When B at the N position in alpha-gallium mononitride (charge -1, 1 unpaired electron, no free-carrier scattering, 1e20 defects/cm³, averaged over directions) is calculated with r²SCAN + T-matrix and Boltzmann transport (remark: this method missed its lab check on dopants that give free carriers; the defect's scattering is probably a little low; leaves out scattering by the defect's spin or reorientation; the change in the bonds probably reaches beyond the atoms calculated), the suppression of the phonon thermal conductivity at room temperature is 58 % and the defect contribution to the thermal resistivity at room temperature is 5.6 m K/kW.
When the reaction SiHI2* → SiHI* + I* on Si-terminated TiSi(210) (axes b < c < a) is calculated with harmonic transition-state theory on rev-vdW-DF2 (remark: this method missed its lab check on barriers; a bond is so stretched that an adsorbate may be little more than its pieces; no saddle, as the path falls straight to the products), the log10 k_fwd (s⁻¹) at 200 °C is 12.0 and the log10 k_fwd (s⁻¹) at 300 °C is 12.1.
We ran r²SCAN on a Ga atom (neighbours O at 1.81, 1.95 and 1.96 Å; H at 1.51 Å; nearest metal Ga at 2.79 Å; 1.51 Å from the defect) at an O vacancy with one H 3.4 Å away (charge +1; as H on metal; the missing O was bonded to 1 In and 3 Ga; the metals nearest to the vacant site are Ga at 1.8 Å, Ga at 2.0 Å, Ga at 2.2 Å, In at 2.7 Å and Ga at 3.3 Å) in amorphous In-Ga oxide (In:Ga = 1:2) (remark: such values missed their lab check; a learned potential made the glass) and found that its ⁷¹Ga quadrupolar coupling constant C_Q is -45.6 MHz and its η (EFG) is 0.50.
When N at the O position complexed with Ga at the Hf position in hafnium zirconate [Pc] (an ordered alloy, in its lowest form at each charge) is calculated with r²SCAN (remark: not checked against measurements), the relaxation volume for q = -2, EF at the VBM is 2.9 Å3, the relaxation volume ΔV_rel of the -2 charge state, Fermi energy at the conduction band edge is -1.3 Å3, the slope of defect formation energy vs. (001) biaxial tensile strain, charge state -2, Fermi level at VBM is -6 meV/% and the ∂E_form/∂ε for [100] uniaxial loading with free lateral relaxation, tensile strain positive, charge -2, Fermi energy at the VBM is 37 meV/%.
When vanadium(IV) carbide [Fm-3m] (in tension along [111], other stresses relaxed) is calculated with r²SCAN (remark: run without spin, though a magnetic state lies lower at the highest stress; past the first instability in r2SCAN), the dilatation at 10% applied strain in tension is 5.8 %, the dilatation at 12.5% applied strain in tension is 7.3 %, the dilatation at 15% applied strain in tension is 8.8 %, the dilatation at 17.5% applied strain in tension is 10.2 %, the dilatation at 20% applied strain in tension is 11.4 % and the dilatation at 22.5% applied strain in tension is 12.1 %.
When diffusion of Zr within the plane of the Σ3 (111)/[1-10] symmetric tilt GB of FCC Al is calculated with RPBE (remark: the same calculation in r2SCAN missed its lab check), the Em(Zr_Al–V_Al) along [1-10] is 1.29 eV and the Em(Zr_Al–V_Al) along [11-2] is 1.29 eV.
When an adsorbed Sn monomer on the p(2×2) buckled-dimer phase of clean Si(100) is calculated with r²SCAN+rVV10, the nearest-neighbour distance to Si at the preferred adsorption site is 2.67 Å, the adatom height at the lowest-energy site, relative to the outermost atom of the clean surface is 0.98 Å, the QTAIM (Bader) charge at the minimum-energy site is 0.41 e and the absolute Hirshfeld spin moment of the adatom at its most stable site is 0.01 μ_B.
When the gas-phase reaction InMeCl2 → InCl2 + Me is calculated with a collision-limit estimate on ωB97M(2)//PBE0-D3(BJ) (remark: not checked against measurements), the upper bound on log10(k∞/s⁻¹) at 200 °C is -12.0, the upper bound on log10(k∞/s⁻¹) at 300 °C is -6.8 and the upper bound on log10(k∞/s⁻¹) at 400 °C is -3.1.
We ran HSE06-D3(BJ)//r²SCAN+rVV10 with a CCSD(T) cluster correction on the etch step (*O)SiF3 + HF(g) + NH3(g) → *OH + NH3(g) + SiF4(g) (HF breaking the last Si-O back bond, with NH3 as the proton's relay; once the site has reacted with 2 HF) on (10-10) face of α-quartz SiO2 carrying 7.6 vicinal silanol groups per nm² (1.31 nm² cell) (remark: r2SCAN+rVV10 missed its lab check on barriers; a better way to the gas may need less; a higher saddle may lie on the way; a proton is already shared or passed in the adsorbed state) and found that its overall activation energy (maximum energy rise from any state to any later state, desorption included) is 1.48 eV.
When Hg at the Ti position in tetragonal strontium titanium trioxide [I4/mcm] (net spin 0 μB at charge +2 and 1 μB at charge +1) is calculated with DD-r²SCAN (remark: one charge is never the lowest (negative U); depends on the cell's size; may include a distortion of the host itself; such barriers missed their lab check, and real ones can be far lower), the Marcus barrier height for electron trapping at the defect with charge +2 is 0.36 eV, the classical hole trapping barrier from configuration-coordinate potential energy curves, defect charge +1 before capture is 0.01 eV and the Marcus-theory energy barrier to hole capture, initial charge +1 is 0.00 eV.
We ran optB88-vdW//rev-vdW-DF2 on the reaction Si3H8* + I* → SiH3SiH2SiH2* + HI* on Si-terminated NbSi2(10-12) precovered with 5.2 I per nm² (1.53 nm² cell) (remark: not checked against measurements; an adsorbed state may be short-lived; the layer rearranges into a higher form than its reference, and a lower one may exist) and found that its reaction energy relative to isolated adsorbed species, without coadsorbate interactions is 0.60 eV.
We ran r²SCAN+rVV10 on a w-ZnO(0001) parallel-plate capacitor (CoAl(110) plates, shorted, V = 0) (8 cation planes thick, CsCl-type CoAl strained to fit the film, single domain) (remark: not checked against measurements; an interface reacted; carriers spilled into the film in r2SCAN+rVV10, so barriers and fields reflect a pinned band edge, not the interface) and found that its out-of-plane polarization at the film center normalized to the bulk value is 104 %.
We ran r²SCAN on an In atom (bonded to 6 O; 3.13 Å from the defect) at interstitial H (charge -1; as H on metal; nearest metals In at 1.7 Å, In at 3.1 Å, In at 3.1 Å, In at 3.2 Å and In at 3.5 Å) in In2O3 in the amorphous state (remark: such values missed their lab check, which had only other elements; a learned potential made the glass; usually not the lowest form at this charge; includes a lasting rearrangement of the glass) and found that its QCC C_Q for In-115 is 209 MHz and its η (EFG) is 0.26.
When the reaction O-Al(NMe2)2* + H2O → O-Al(NMe2)(OH)* + HNMe2 (co-reactant's ligand exchange; following O-H* + Al(NMe2)3 → O-Al(NMe2)2* + HNMe2; the grafted Al is bonded to one O and one OH of the surface) on hydroxylated α-Al2O3(0001), with 15.3 bridging OH per nm² (1.37 nm² cell) is calculated with r²SCAN+rVV10, the zero-point correction to the activation barrier (from an intermediate) is -0.01 eV, the ΔZPE‡ relative to the separated reactants is 0.07 eV, the ΔZPE_ads (pre-reaction state) is 0.08 eV and the vibrational zero-point energy of the separated products relative to the separated reactants is 0.14 eV.
We ran r²SCAN on an extra B atom in amorphous W2N (in one cell, at the most stable site, with nearby atoms W 2.23, W 2.23, W 2.24, W 2.25, W 2.29, W 2.36, W 2.53 Å away) (remark: a learned potential made the glass) and found that its AIM charge of B is -1.17 e, its approx. partial volume V_B is 5.5 Å3 and its max. host atom displacement (W moves most) is 0.30 Å.
We ran r²SCAN-D4/SMD//B3LYP-D4 with no outer waters on the aqueous reaction [Ga(H2O)6]3+ + C6H6NO63- ⇄ [Ga(C6H6NO6)(H2O)2] + 4 H2O (ligand, in any protonation state: nitrilotriacetate) (remark: the same calculation in ωB97M-V/SMD missed its lab check; the method's mean absolute error on like measurements is 10.1 log units) and found that its common logarithm of the equilibrium binding constant at 25 °C is 48.4.
When one additional F atom incorporated in an amorphous W4N matrix (mean over cells, without zero-point energy) is calculated with RPBE on rescaled r²SCAN geometries (remark: not checked against measurements; a most stable site has a host atom moved to another place, and a lower one may have been missed; an unconverged hop may be higher; the glass itself settled at a site, which makes this unsure; a cell of the glass isn't fully settled; the settled glass's own saddles weren't calculated, which makes the barrier unsure; for H in metallic glasses such barriers are mostly above the measured ones; a learned potential made the glass), the activation energy for diffusion is 2.35 eV.
When the aqueous reaction Ga(OH)2(H2O)-OSi(OH)3 + H3PO4 (Ga–O cleavage, Ga silicate cluster model) (3 further explicit waters, etchant at 1 mol/L, a path on which the metal first binds the new group) is calculated with ωB97M-V/SMD//B3LYP-D4 (remark: this method missed its lab check; the metal has fewer neighbors than in many solids, so may react far more easily than its film; the metal may hold too few waters; ωB97M-V's barriers on metals are below measured ones; forms with a further bridge, which can be much lower, were left out), the activation free energy at 25 °C (largest rise from the reactants or any earlier minimum) is 30.6 kJ/mol and the log10 of the reaction rate per bond in 1/s from the Eyring equation at 25 °C with 1 M etchant is 7.4.
We ran r²SCAN on a CuInP2S6-type monolayer of CuInP2Se6 (at -4% biaxial strain, relaxed from a polar start, dipole pointing down) (remark: the same calculation in r2SCAN+rVV10 missed its lab check) and found that its height of the mobile cation above the mid-plane of the layer is 1.289 Å.
We ran r²SCAN+rVV10 on one N2 molecule in Zr2Al2O7 in the amorphous state (at one cell's bottleneck, in a ring of 1 Al, 3 Zr and 4 O atoms, centred 1.84 Å from the nearest atom of the undisturbed glass, closest contact N to O 2.18 Å) (remark: a learned potential made the glass; bonds of the glass change; for the intact gas, which may also react with the glass; the gas is partly an ion, which semilocal DFT favours; the barrier is only a lower bound for its path; a lower path may be missing) and found that its length of the activated jump is 2.9 Å, its maximum net displacement of a glass atom in the jump over the barrier is 0.5 Å, its activation energy for that single hop out of the shallower well (coarser computational settings) is 0.10 eV and its migration energy Em for that individual jump from its deeper side, computed with coarser settings is 3.08 eV.
We ran r²SCAN+rVV10 on (La, Al) co-substituted perovskite BaTiO3 (6 La on Ba sites and 6 Al on Ti sites per 8 formula units) (one quasi-random cell, stress-free) (remark: not checked against measurements) and found that its E_form from 0.25 perovskite-type BaTiO3 and 0.75 perovskite-type LaAlO3 is 124.5 meV per formula unit.
We ran ωB97M-V//ωB97X-D3(BJ) on the gas-phase dissociative electron attachment e⁻ + SbH(NEtMe)2 → SbH(NEtMe) + NEtMe⁻ (remark: not checked against measurements) and found that its Eth (thermochemical, 0 K) is 1.56 eV.
When the reaction SiH3Cl* → SiH2Cl* + H* on Si-terminated TaSi2(10-12) precovered with 11.8 Si per nm² (1.53 nm² cell) is calculated with RPBE//rev-vdW-DF2 (remark: it binds differently on the clean surface), the change in apparent activation energy relative to the clean surface, both measured from the gas phase is 0.95 eV.
When an O atom (bonded to 2 Ga and 1 Zn; 3.22 Å from the defect) at interstitial H (charge -1; as a hydroxyl; nearest metals Ga at 2.4 Å, Zn at 2.5 Å, Zn at 3.1 Å, Ga at 3.1 Å and Zn at 3.2 Å) in amorphous oxide of Ga and Zn in the atomic ratio 2:1 is calculated with r²SCAN (remark: not checked against measurements; a learned potential made the glass; it may ionize in a larger cell; metals trap two of the electrons; without the cell's charged background, about 0.2 eV higher per unit of positive charge; with the core hole its sign may differ), the initial-state O 1s core-level binding energy shift relative to the O average in the defect-free film is -0.25 eV and the initial-state O 1s core-level shift (CLS) from the same atom's binding energy in the pristine structure is -0.36 eV.
When a surface Hf atom (bonded to 6 O, and to F of the adsorbate; 1.3 Å below the adsorbate-free surface's top heavy atom; one of 4 alike) beside the adsorbed product of the step WF6 → WF5* + F* on clean monoclinic HfO2(-111) slab (coverage 0.76 per nm²) is calculated with r²SCAN ΔSCF on r²SCAN+rVV10 geometries (remark: its lab check passed, but had no case like this; the product may have lower forms; less sure for a transition metal in a compound), the Hf 4f7/2 core-level shift with respect to the substrate line is 0.18 eV, the Hf 4f7/2 XPS shift due to initial-state effects, measured from the substrate's own peak is 0.02 eV and the final-state (screening) contribution to the Hf 4f7/2 binding energy shift from the substrate line is 0.16 eV.
When the aqueous cleavage of the Sc-N bond of ScCl2(H2O)-NHSc(OH)2(H2O) (a cluster model of ScN) by HCl (3 further explicit waters, etchant at 1 mol/L, its parts already together, a path on which the metal first binds the new group) is calculated with LC-ωPBE-D3(BJ)/SMD//B3LYP-D4 (remark: this method missed its lab check; the metal has fewer neighbors than in many solids, so may react far more easily than its film; the metal may hold too few waters; ωB97M-V's barriers on metals are below measured ones; forms with a further bridge, which can be much lower, were left out), the activation free energy at 25 °C (largest rise from the reactants or any earlier minimum) is 66.1 kJ/mol and the lg(k/s⁻¹) per bond from Eyring theory at 25 °C and c(preassociated etchant) = 1 mol/L is 1.2.
When a Cl atom (bonded to Si; accepting 2 H bonds from O; Cl-Si 2.39 Å) of intact adsorbed SiH2Cl2 on MgO with a hydroxylated (111) face carrying bridging OH at an areal density of 13.1 nm⁻² (coverage 1.09 per nm²) is calculated with PBEsol ΔSCF on r²SCAN+rVV10 geometries (remark: not checked against measurements; at best metastable, as a reacted form is lower; a bond of the surface opens), the ΔBE(Cl 2p3/2) vs. Cl bonded to Si in SiH2Cl2(g) is -5.31 eV.
When O trapped at a vacancy of C in Ti3SiC2 [P63/mmc] is calculated with PBEsol on rescaled r²SCAN geometries (remark: not checked against measurements; the lowest interstitial has a host atom off its site, which may take a high barrier to reach), the log₁₀ cv for 50% O trapping at 100 °C (cv in vacancies per host atom) is -45.9, the log₁₀ cv for 50% O trapping at 400 °C (cv in vacancies per host atom) is -25.4 and the log₁₀ cv for 50% O trapping at 800 °C (cv in vacancies per host atom) is -15.9.
When a single W adatom on Ru(0001) with Zn in a quarter of its top layer is calculated with PBEsol (remark: the added element's arrangement is assumed), the nearest-neighbour distance to Ru at the preferred adsorption site is 2.33 Å, the adatom height at the lowest-energy site, relative to the outermost atom of the clean surface is 1.42 Å, the QTAIM (Bader) charge at the minimum-energy site is 0.46 e and the absolute Hirshfeld spin moment of the adatom at its most stable site is 0.00 μ_B.
We ran BEEF-vdW on rev-vdW-DF2 geometries on an ordered monolayer of the amine C6H7N (R-NH2 → RNH2*, R = phenyl) on bare rutile GeO2(110) (4.2 molecules per nm², 3 per cell) (remark: not checked against measurements; sensitive to the slab's thickness; not every molecule is bonded to the surface) and found that its reaction energy per molecule relative to the uncoated surface and gas-phase molecules (negative = favorable) is -1.04 eV.
We ran r²SCAN on Ge at the Al position complexed with Ca at the Al position in wurtzite aluminium nitride (charge 0) (remark: such values missed their lab check, which had only other elements) and found that its initial-state Al 2p BE shift vs. pristine bulk (one atom, 3.5 Å from defect center) is -0.23 eV, its initial-state Al 2p ΔBE referenced to the defect-free host (1 atom, distance to defect center 4.1 Å, algebraic minimum over 2 nonequivalent sites at that distance) is -0.29 eV, its average initial-state Al 2p core-level shift (CLS, binding-energy scale) from pristine bulk for 3 atoms in the shell 4.1 Å from the defect center, higher in value of the shell's 2 environments is 0.22 eV, its initial-state Al 2p BE shift vs. pristine bulk (one atom, 4.2 Å from defect center) is -0.31 eV, its initial-state Al 2p ΔBE referenced to the defect-free host (1 atom, distance to defect center 4.7 Å, algebraic minimum over 2 nonequivalent sites at that distance) is -0.32 eV and its initial-state Al 2p core-level binding energy shift relative to the pristine crystal for an atom 4.7 Å from the defect center (higher value of 2 inequivalent site types at that distance) is -0.04 eV.
We ran HISS on Ge on Si's site next to interstitial H in beta-Si3N4 [P63/m] (net spin 0 μB at charge +1 and 1 μB at charge 0) (remark: it has rearranged away from the named sites; one charge is never the lowest (negative U)) and found that its configuration coordinate displacement ΔQ for the +1/0 transition is 11.19 amu^½ Å and its maximum atomic displacement between charge states +1 and 0 is 1.33 Å.